According to optB88-vdW, the MgIr2In(110) surface (Fm-3m) (8.9 Å film) (remark: doubtful: it includes the strain energy of another functional's geometry) has a surface energy of 1.87 J/m2.
According to PET-OMAD-S (machine-learned potential), the HfCuZn(10-10) surface (P-62m) (11.7 Å film) has a surface energy of 2.19 J/m2.
According to r2SCAN, the ZrGa2(010) surface (Cmmm) (12.8 Å film) has a surface energy of 1.26 J/m2.
At the PET-OMat-S (machine-learned potential) level, the RhPt(110) surface (I4_1/amd) (8.2 Å film) shows a surface energy of 2.22 J/m2.
At the LDA level, the In4Sn(001) surface (P4/nbm) (13.1 Å film) (remark: doubtful: it includes the strain energy of another functional's geometry) shows a surface energy of 0.56 J/m2.
At the PET-OMat-S (machine-learned potential) level, the VPt4(100) surface (I4/m) (9.2 Å film) shows a surface energy of 2.23 J/m2.
At the SOGGA level, the RbMgAgTe2(100) surface (I-4m2) (13.4 Å film) (remark: doubtful: the cells may differ in a second way, such as a distortion that only some of them made, so their differences needn't come from the stated change) shows a surface energy of 0.37 J/m2.
According to SevenNet-0 (machine-learned potential), the (11-20) surface of MnFePdNi (P3m1) (3.8 Å film) has a surface energy of 1.69 J/m2.
According to r2SCAN+rVV10, the Hf3CoGa3(100) surface (C2/m) (9.3 Å film) has a surface energy of 2.27 J/m2.
According to r2SCAN+SOC, the LaZnAsN(11-20) surface (P6_3mc) (10.0 Å film) (remark: doubtful: it includes the strain energy of another functional's geometry) has a surface energy of 0.77 J/m2.
At the r2SCAN+D3(BJ)-ATM level, the (100) surface of Sr2TaO4 (I4/mmm) (4.0 Å film) shows a surface energy of 0.99 J/m2.
According to r2SCAN+SOC, the (100) surface of AgPSe (Pnma) (12.3 Å film) has a surface energy of 0.22 J/m2.